DFT results

crystal & symmetry & functional & calculated minimum vertical gap between the valence and conduction bands [eV] \\
\hline
Cs2KAlO3 & C2/m & r2SCAN & 3.61 \\